r2SCAN gives a (100)-oriented surface of intermetallic Zr2TiAl (Fm-3m) (TiAl-terminated, with 2 Zr beneath and, on the other side, terminated by 2 Zr, with TiAl beneath) an average surface energy of 1.74 J/m^2 and an average isotropic surface stress (positive = tensile) of 2.4 N/m.
r2SCAN gives the (100) surface of Ce2IrIn8 (P4/mmm) (ending in Ce2IrIn3 over 5 In and, on the other side, ending in 5 In over Ce2IrIn3) an average surface energy of 0.96 J/m^2 and an average isotropic surface stress (positive = tensile) of 1.2 N/m.
r2SCAN predicts that a (110)-oriented surface of Al2Cu2Se3S (C2) (Cu-terminated, with Se beneath and, on the other side, Se-terminated, with Al and Se beneath) has an average surface energy of 0.48 J/m^2 and an average isotropic surface stress (positive = tensile) of 0.2 N/m.
r2SCAN predicts that a (001)-oriented surface of rhodium telluride (Rh3Te4) (C2/m) (terminated by half a plane of Rh, with Te beneath) has an average surface energy of 0.73 J/m^2 and an average isotropic surface stress (positive = tensile) of 1.3 N/m.
r2SCAN+rVV10 predicts that a (001)-oriented surface of barium telluride (BaTe2) (Pnma) (Te-terminated, with Te beneath and, on the other side, Ba-terminated, with Te beneath) has an average surface energy of 0.53 J/m^2 and an average isotropic surface stress (positive = tensile) of 0.6 N/m.
r2SCAN predicts that a (100)-oriented surface of beta-FeTiH (Pmma) (TiFe-terminated, with H beneath and, on the other side, H-terminated, with TiFe beneath) has an average surface energy of 2.11 J/m^2 and an average isotropic surface stress (positive = tensile) of 1.7 N/m.
r2SCAN predicts that a (001)-oriented surface of intermetallic Nb4RhPt3 (C2/m) (Nb-terminated, with Pt, Nb and Rh beneath and, on the other side, Pt-terminated, with Nb, Pt, Nb and Rh beneath) has an average surface energy of 2.66 J/m^2 and an average isotropic surface stress (positive = tensile) of 2.1 N/m.
r2SCAN gives a (100)-oriented surface of lanthanum platinum copper silicide (La2Pt3CuSi4) (P-4m2) (LaPt2Si2-terminated, with LaPtCuSi2 beneath and, on the other side, LaPtCuSi2-terminated, with LaPt2Si2 beneath) an average surface energy of 1.39 J/m^2 and an average isotropic surface stress (positive = tensile) of 2.3 N/m.
r2SCAN+rVV10 predicts that the (0001) surface of 6R-TaS2 (R3m) (ending in S over Ta, S and S and, on the other side, ending in S over Ta, S, S, Ta and S) has an average surface energy of 0.21 J/m^2, an E_cleav of 26.5 meV/Å^2 and an average isotropic surface stress (positive = tensile) of -0.1 N/m.
r2SCAN gives a (100)-oriented surface of scandium telluride (Sc8Te3) (C2/m) (terminated by Te (out of ScTe2), with Te, Sc, ScTe, 2 Sc, Te, Sc, Sc, Sc, Sc, Sc, Sc, Te, 2 Sc, ScTe, Sc, Te, ScTe2 and Sc beneath and, on the other side, terminated by ScTe (out of ScTe2), with Sc, Sc, Sc, Sc, Sc, Sc, Sc, ScTe, ScTe, Sc, Sc, Sc, Sc, Sc, Sc, Sc, ScTe2 and Te beneath) an average surface energy of 0.97 J/m^2 and an average isotropic surface stress (positive = tensile) of 0.7 N/m.
r2SCAN gives the (110) surface of Sr3Cu2O5 (Immm) (ending in Sr3Cu2O3 over 2 O and, on the other side, ending in 2 O over Sr3Cu2O3) an average surface energy of 1.05 J/m^2 and an average isotropic surface stress (positive = tensile) of 1.1 N/m.
r2SCAN predicts that the (010) surface of ScPtZn2 (Pmmn) (ending in ScPt over Zn and, on the other side, ending in Zn over Zn) has an average surface energy of 1.51 J/m^2 and an average isotropic surface stress (positive = tensile) of 0.6 N/m.
r2SCAN gives a (0001)-oriented surface of zirconium copper telluride (Zr6CuTe2) (P-62m) (Zr3Cu-terminated, with Zr3Te2 beneath and, on the other side, Zr3Te2-terminated, with Zr3Cu beneath) an average surface energy of 1.65 J/m^2 and an average isotropic surface stress (positive = tensile) of 1.0 N/m.
r2SCAN predicts that a (211)-oriented surface of intermetallic MoGa4 (Im-3m) (terminated by 2 Ga, with MoGa2 beneath and, on the other side, MoGa2-terminated, with 2 Ga beneath) has an average surface energy of 1.46 J/m^2 and an average isotropic surface stress (positive = tensile) of 0.3 N/m.
r2SCAN gives a (101)-oriented surface of BeSiP2 (I-42d) (P-terminated, with Be beneath and, on the other side, Be-terminated, with P beneath) an average surface energy of 1.60 J/m^2 and an average isotropic surface stress (positive = tensile) of 2.6 N/m.
r2SCAN predicts that a (0001)-oriented surface of intermetallic YNi3Al9 (R32) (terminated by 3 Al, with 3 Ni beneath and, on the other side, Y2Al3-terminated, with 3 Al beneath) has an average surface energy of 1.76 J/m^2 and an average isotropic surface stress (positive = tensile) of 1.3 N/m.
r2SCAN predicts that a (01-12)-oriented surface of intermetallic Sc4Ru3Al (R-3m) (terminated by half a plane of RuAl, with 2 Sc beneath) has an average surface energy of 1.98 J/m^2 and an average isotropic surface stress (positive = tensile) of 2.6 N/m.
r2SCAN gives the (10-10) surface of CaZn7O8 (P3m1) (ending in Zn2O over O and, on the other side, ending in CaZnO2 over Zn2O2) an average surface energy of 0.91 J/m^2, an occupied surface-state level above the bulk VBM of 0.52 eV and an average isotropic surface stress (positive = tensile) of -0.4 N/m.
r2SCAN predicts that a (001)-oriented surface of intermetallic TiRh4Zn2Al (P4/mmm) (ZnAl-terminated, with 2 Rh beneath and, on the other side, terminated by 2 Rh, with TiZn beneath) has an average surface energy of 2.45 J/m^2 and an average isotropic surface stress (positive = tensile) of 0.9 N/m.
r2SCAN gives a (100)-oriented surface of intermetallic Hf2CuAu (P4mm) (HfCu-terminated, with HfAu beneath and, on the other side, HfAu-terminated, with HfCu beneath) an average surface energy of 2.13 J/m^2 and an average isotropic surface stress (positive = tensile) of 1.8 N/m.
r2SCAN gives a (01-15)-oriented surface of strontium calcium fluoride (SrCaF4) (R-3m) (F-terminated, with Ca beneath and, on the other side, F-terminated, with Sr beneath) an average surface energy of 0.59 J/m^2, an occupied surface-state level above the bulk VBM of 0.29 eV and an average isotropic surface stress (positive = tensile) of 0.8 N/m.
r2SCAN predicts that a (110)-oriented surface of intermetallic La2Ni2Al (C2/c) (terminated by 2 La, with Ni beneath and, on the other side, Ni-terminated, with La beneath) has an average surface energy of 1.01 J/m^2 and an average isotropic surface stress (positive = tensile) of 1.5 N/m.
r2SCAN gives the (010) surface of Ba3Ga4O9 (P-1) (ending in O over 2 Ga and, on the other side, ending in Ba over O) an average surface energy of 0.90 J/m^2, an occupied surface-state level above the bulk VBM of 0.32 eV and an average isotropic surface stress (positive = tensile) of -0.1 N/m.
r2SCAN predicts that a (100)-oriented surface of intermetallic Y2Pt2In (P4/mbm) (In-terminated, with Pt beneath and, on the other side, Pt-terminated, with Y beneath) has an average surface energy of 1.29 J/m^2 and an average isotropic surface stress (positive = tensile) of 0.7 N/m.
r2SCAN predicts that a (10-10)-oriented surface of intermetallic HoCuIn (P-62m) (HoCuIn-terminated, with In beneath and, on the other side, In-terminated, with Cu beneath) has an average surface energy of 1.43 J/m^2 and an average isotropic surface stress (positive = tensile) of 0.9 N/m.
r2SCAN gives a (100)-oriented surface of scandium manganese rhodium boride (Sc2MnRh5B2) (P4/mbm) (Sc-terminated, with Rh beneath and, on the other side, B-terminated, with Rh beneath) an average surface energy of 2.31 J/m^2 and an average isotropic surface stress (positive = tensile) of 1.1 N/m.
r2SCAN predicts that a (10-11)-oriented surface of niobium vanadium sulfide (Nb3VS6) (P6_322) (Nb-terminated, with S, S, Nb, S and V beneath and, on the other side, S-terminated, with S, Nb, S, S, Nb, S, S, Nb, S and V beneath) has an average surface energy of 1.64 J/m^2 and an average isotropic surface stress (positive = tensile) of 0.4 N/m.
r2SCAN gives a (210)-oriented surface of cubic antiperovskite Ca3PN (CaP-terminated, with Ca2N beneath and, on the other side, Ca2N-terminated, with CaP beneath) an average surface energy of 1.07 J/m^2 and an average isotropic surface stress (positive = tensile) of 0.9 N/m.
r2SCAN gives the (100) surface of L12 Mn3Ge (Pm-3m) (ending in Ge over Mn and, on the other side, ending in 2 Mn over Mn) an average surface energy of 1.53 J/m^2 and an average isotropic surface stress (positive = tensile) of 0.5 N/m.
r2SCAN predicts that a (110)-oriented surface of intermetallic LiIrSn4 (I4/mcm) (Sn-terminated, with LiIr beneath and, on the other side, terminated by 2 Sn, with Sn beneath) has an average surface energy of 0.70 J/m^2 and an average isotropic surface stress (positive = tensile) of 1.5 N/m.
r2SCAN gives a (101)-oriented surface of intermetallic Mg4Ag3 (I4/mmm) (Ag-terminated, with Ag and Mg beneath and, on the other side, Ag-terminated, with Mg beneath) an average surface energy of 1.07 J/m^2 and an average isotropic surface stress (positive = tensile) of 1.0 N/m.
r2SCAN predicts that a (110)-oriented surface of intermetallic W7Mo (Im-3m) (W3Mo-terminated, with 4 W beneath and, on the other side, terminated by 4 W, with W3Mo beneath) has an average surface energy of 3.47 J/m^2 and an average isotropic surface stress (positive = tensile) of 4.2 N/m.